Computed values

Task: estimate the LAK result for Y$_2$ScAlN$_4$ (yttrium scandium aluminum nitride) (space group R3m, rhombohedral) (R3m order with 10% unlike pairs) (remark: doubtful: it includes the strain energy of another functional's geometry).
Answer: energy relative to the R3m order with 20% unlike pairs 14.86 meV/atom